Within GGA-PBEsol, Pt7Zn (Fm-3m) is found to have a bulk modulus B0 of 269 GPa.